Calculated properties

CH3CCHCCH3 adsorbed on θ-CuAl2(001) with Al termination
functional: rev-vdW-DF2
net charge of the adsorbed species by Bader analysis: -2.24 e
ΔΦ upon adsorption (1 adsorbate per 1.46 nm²): -0.19 eV
maximum harmonic vibrational wavenumber of the adsorbate: 2960 cm⁻¹

bare CoSi2(111), ending in a Si-Co-Si trilayer, O atom (bonded to C, and to Si of the surface) of intact adsorbed CF3COOH, coverage 0.91 per nm²
functional: r2SCAN ΔSCF on r2SCAN+rVV10 geometries
remark: its lab check passed, but had no case like this; at best metastable, as a reacted form is lower
BE(O 1s) relative to the Fermi edge with single-line experimental calibration: 531.88 eV

gas-phase dissociation GaMe2Cl → GaMe2 + Cl
functional: ωB97M-V//ωB97X-D3(BJ)
remark: not checked against measurements
BDE at 0 K: 4.72 eV

TiSi2 (Fddd), interstitial Si, with a the shortest axis and c the longest
functional: r2SCAN + transition-state theory with r2SCAN vibrations
remark: this method missed its lab check on diffusion in compounds; the barrier is too low for transition-state theory
lg D of the migrating defect in the [100] direction (a axis), D in cm² s⁻¹, 300 °C: -3.3

metal-insulator-metal stack of amorphous HfO2 and amorphous SiO2 with TiN(001) electrodes (oxygen excess of 1.7 nm⁻²), O atom (bonded to 3 Hf at 2.01 to 2.36 Å; 2.8 Å from the defect's centre; 4.3 Å into the amorphous HfO2 from the electrode's outer plane) at C on O's site (2.1 Å into the amorphous HfO2 from the electrode's outer plane) in a stack
functional: r2SCAN ΔSCF
remark: atoms' shifts narrowly missed their lab check; one small model of the interface; includes a wider rearrangement of the stack; the oxide's binding energies are probably too high
O 1s XPS peak position in binding energy (EF = 0, calibrated to one measured peak): 531.06 eV

decomposition of surface-bound CH3CH(CH2)NC(CH3)O to surface-bound CH3CH(CH)NC(CH3)O and hydrogen adatom on Co(0001)
functional: rev-vdW-DF2
transition-state C–H bond length for the bond being broken: 1.62 Å
magnitude of the imaginary vibrational wavenumber at the saddle point, slab kept rigid: 865 cm⁻¹
net QTAIM charge on the adsorbate in the transition state: -0.96 e
E_ZPE(TS) − E_ZPE(IS): -0.13 eV

decomposition of adsorbed MoO(acac) to adsorbed Mo(acac) and an adsorbed O atom on Mo(111), acac: acetylacetonate
functional: rev-vdW-DF2
remark: this method puts whole depositions too far uphill
reaction energy at infinite separation of the adsorbed species: 0.26 eV

Ni(100) + 16.7 N/nm² (adsorbed on the bare surface), reaction N(g) → N(surface), surface unit cell of 0.96 nm²
functional: r2SCAN+rVV10
remark: this method missed its lab check; a rebuilt layer, which a real surface needn't reach; its electronic state is in doubt
avg. reaction energy, zero to current coverage: -5.12 eV

Mo substituting for Si at the coincidence interface of tetragonal MoSi2(110) with Ti-terminated TiN(111), 1 antisite/0.71 nm², 4:9 surface-cell match, twist angle 0.1°, strain in TiN of 0.9% and 0.6%
functional: DFT-r2SCAN
remark: not checked against measurements; an idealized interface, with no sites tried inside the TiN; the conductor would break within itself first
free-surface segregation energy from a substitutional site in bulk MoSi2 (negative if bound) (antisite atom on the TiN fracture surface): -0.57 eV

wurtzite Al0.75Sc0.25N with Zr on 18.8% of the cation sites and compensating vacancies on 6.25% of the cation sites, stress-free, one quasi-random Al24Sc12Zr9N48 cell
functional: DFT-PBEsol
remark: not checked against measurements
lattice parameter a: 3.441 Å
c-axis length: 4.597 Å

the gas-phase dissociative ionization e⁻ + Mn2(CO)10 → Mn(CO)5⁺ + Mn(CO)5 + 2 e⁻
functional: PBE0-D3(BJ)//ωB97X-D3(BJ)
remark: the double hybrid and the other functionals disagree
thermodynamic energy threshold E_thr at 0 K: 9.20 eV

non-crystalline Al2O3 layer over a non-crystalline SiO2 underlayer, Al atom (bonded to 3 O at 1.73 to 1.87 Å and 1 Al at 2.58 Å; 1.2 Å from the defect's centre; 3.8 Å into the amorphous Al2O3 from the interface) at an O vacancy (charge 0; 4.4 Å into the amorphous Al2O3 from the interface) in a stack
functional: r2SCAN ΔSCF on HSE06 geometries
remark: atoms' shifts narrowly missed their lab check; one small model of the interface; includes a wider rearrangement of the stack; atoms move off their sites; the frozen core made Al's shifts 12% off in test molecules
Al 2p chemical shift from the average binding energy in the bulk-like region of the amorphous Al2O3 in the absence of the defect: -1.05 eV

amorphous In-Ga-Zn-O (In:Ga:Zn = 1:1:4), O atom (bonded to 1 In and 3 Zn; 2.93 Å from the defect) at an O vacancy (charge 0; the missing O was bonded to 2 In and 2 Zn; nearest metals In at 1.8 Å, In at 2.2 Å, Zn at 2.4 Å, Zn at 3.0 Å and Zn at 3.4 Å)
functional: HSE06 on r2SCAN geometries
remark: such values missed their lab check; a learned potential made the glass; it may ionize in a larger cell
¹⁷O C_Q: 2.12 MHz

gaseous TiCl3(NH3), name: amminetrichlorotitanium
functional: ωB97X-D3(BJ)
energy of zero-point vibrations: 1.150 eV
highest ν_harm: 3607 cm⁻¹

antipolar Hf0.5Zr0.5O2 (orthorhombic, Pbca, No. 61) with cation-site occupancies of 6.25% Y and 6.25% Sc and a compensating O-site vacancy fraction of 3.12%, fully relaxed Hf14Zr14Y2Sc2O62 supercell, one special quasi-random structure
functional: DFT (LDA)
remark: not checked against measurements
calculated band gap (counting any defect levels): 3.68 eV

Hf-substituted rutile TiO2 (4 Hf_Ti per 8-f.u. cell), one quasi-random Cm cell relaxed to zero stress and then held at fixed strain, undistorted rutile axes a ≤ b, single domain at 0 K
functional: r2SCAN+rVV10 with PBEsol's Born charges and ε∞
remark: this method missed its lab check; the cell is polar, so this may be a frozen ferroelectric's response; undoped rutile TiO2 comes out much too soft
static relative permittivity εr (lowest principal value): 35.3
middle eigenvalue of the static dielectric tensor: 68.1
largest principal component of the total (electronic + ionic) static dielectric tensor: 102

gaseous Ru(CO)2(PF3), name: dicarbonyl(trifluorophosphine)ruthenium
functional: r2SCAN-D4//ωB97X-D3(BJ)
electronic energy difference (triplet minus singlet): 0.25 eV

the aqueous conversion of [La(C2O4)(H2O)7]⁺ (capped square antiprismatic, singlet, ligand bound by 2 carboxyl O) to [La(C2O4)(H2O)8]⁺ (tricapped trigonal prismatic, singlet, ligand bound by 1 carboxyl O), balanced by liquid water; ligand, in any protonation state: oxalate
functional: PBE0-D3(BJ)/SMD//B3LYP-D4 with no outer waters
remark: not checked against measurements
standard Gibbs energy change at 25 °C: 27.6 kJ/mol

substitutional nitrogen impurity (N_O) in amorphous In-Ga-Zn-O of composition In:Ga:Zn = 2:1:3, on a host O site, original nearest neighbours Zn (1.94 Å), Zn (1.97 Å), In (2.12 Å) and In (2.27 Å)
functional: HISS
remark: a learned potential made the glass; not checked against measurements, and a related check on crystals missed; one site in one model
energy of reaction of ½N2 with the oxygen vacancy of charge 0 to give a filled site of charge -1 (Fermi level at the bottom of the conduction band, negative if energetically favourable): 0.13 eV
energy of reaction of ½N2 with the oxygen vacancy of charge +2 to give a filled site of charge -1 (Fermi level at the bottom of the conduction band, negative if energetically favourable): -0.19 eV

amorphous indium-zinc oxide (1:5 In:Zn), O atom (bonded to 3 In and 1 Zn; 2.66 Å from the defect) at an O vacancy holding two H (charge 0; as two H on metals; the missing O was bonded to 1 In and 3 Zn; nearest metals Zn at 2.0 Å, Zn at 2.1 Å, In at 2.4 Å, Zn at 2.6 Å and Zn at 2.6 Å)
functional: HSE06 on r2SCAN geometries
remark: such values missed their lab check; a learned potential made the glass
¹⁷O C_Q: 3.05 MHz

4H-SiC (P63mc), interstitial Pt, net spin 1 μB at charge -1 and 0 μB at charge -2
functional: DD-r2SCAN
remark: such values missed their lab check
vertical absorption energy for exciting an electron from the defect at charge -2 to the conduction band: 0.88 eV
classical (Franck-Condon) emission energy for radiative hole capture at charge -2: 2.62 eV

NiAs-type IrSn (P63/mmc), r2SCAN structure
functional: DFT-r2SCAN
specific Sharvin conductance, (0001) plane: 0.608 ×10¹⁵ S/m²
specific Sharvin conductance, (10-10) plane: 0.730 ×10¹⁵ S/m²
specific Sharvin conductance, (11-20) plane: 0.717 ×10¹⁵ S/m²
specific Sharvin conductance, (10-11) plane: 0.686 ×10¹⁵ S/m²

a-InGaZnO4 at a low density of 5.53 g/cm³, Ga atom (neighbours O at 1.83, 1.83 and 1.86 Å; H at 1.63 Å; nearest metal Zn at 3.09 Å; 1.63 Å from the defect) at an O vacancy holding two H (charge 0; as two H on metals; the missing O was bonded to 1 Ga and 2 Zn; nearest metals Zn at 1.7 Å, Ga at 2.2 Å, Zn at 2.6 Å, Zn at 3.3 Å and Ga at 3.7 Å)
functional: LAK ΔSCF on r2SCAN geometries
remark: not checked against measurements; a learned potential made the glass; includes a lasting rearrangement of the glass
Ga 2p core-level binding energy shift relative to the Ga average in the defect-free film: -0.44 eV

gas-phase reaction SiH2Cl2 → SiHCl2 + H
functional: r2SCAN+rVV10//PBE0-D3(BJ)
remark: not checked against measurements
ΔH_298K of reaction: 362.3 kJ/mol

dissociative electron ionisation of an isolated IrO2H2 molecule into Ir(O)H2⁺, atomic oxygen and 2 outgoing electrons
functional: B2GP-PLYP-D3(BJ)//ωB97X-D3(BJ)
remark: not checked against measurements
thermodynamic energy threshold E_thr at 0 K: 14.16 eV

the gas-phase protolysis Cu(Me-amd) + N2H4 → Cu(NH2NH) + HMe-amd, HMe-amd: N,N'-dimethylacetamidine, Me-amd: N,N'-dimethylacetamidinate
functional: r2SCAN-D4//ωB97X-D3(BJ)
remark: the same calculation in ωB97M-V missed its lab check on activation energies; the saddle lies below the separated products
enthalpy of activation at 298 K (singlet pathway, from separated reactants): -107.2 kJ/mol

OH-terminated α-cristobalite SiO2(101) bearing 4.9 single Si–OH groups per square nanometer, Hf atom (in Cl2HHfO; bonded to O and 2 Cl, and to 2 O of the surface) of the adsorbed product of the step O-HfCl3* + H2O → O-HfCl2(OH)* + HCl (earlier: HfCl4 binds at O-H and loses Cl as HCl), 0.61 nm⁻² coverage
functional: r2SCAN ΔSCF on r2SCAN+rVV10 geometries
remark: its lab check passed, but had no case like this; its calibration, in a metal, may not carry over; the product may have lower forms; less sure for a transition metal in a compound
Hf 4f7/2 core-electron binding energy (CEBE) from the adsorbate-free substrate's vacuum level on a scale anchored to one measured line: 23.31 eV

Si-O bond-breaking step for hydridosilsesquioxane (cluster model SiH2(OH)-OSiH3) reacting with F⁻ in water, 3 additional explicit water molecules, 1 M etchant, associative mechanism
functional: r2SCAN-D4/SMD//B3LYP-D4
remark: this method missed its lab check; the change with temperature is unreliable; rough, as its top isn't a saddle
common logarithm of the transition-state theory (TST) rate per bond per second in 1 molar etchant at 80 °C: 3.8

W on Zr's site in free-standing monolayer 1T-ZrS2
functional: rev-vdW-DF2
remark: such values missed their lab check
(0/1-) level relative to the valence band maximum: 0.96 eV
(0/1-) level's depth below the conduction band minimum: 0.18 eV
charge-state transition energy E(0/-1) on the absolute vacuum scale: -5.63 eV

gas-phase Si(O)H2 fragmenting into SiH2 and atomic oxygen
functional: ωB97M-V//ωB97X-D3(BJ)
remark: not checked against measurements
BDE at 0 K: 6.19 eV

atomic O adsorbed on Ir(111), with a quarter layer of O in fcc hollows (2×2), adsorbate density 0.98 nm^-2
functional: r2SCAN+rVV10
remark: not checked against measurements
binding energy to the surface (negative if bound): -4.51 eV
adsorption energy referenced to half a gas-phase O2 molecule: -1.68 eV

hexagonal Ru (P63/mmc, hexagonal), Ga substituting for Ru at an ⟨a⟩-type edge dislocation on the prismatic plane, b = 1/3⟨11-20⟩, ξ ∥ [0001], gliding on (1-100), periodic images of the defect 8.5 Å apart along the line
functional: RPBE on PBEsol geometries
remark: the same calculation in r2SCAN missed its lab check in other metals
Eb to the dislocation, positive if attractive: 1.08 eV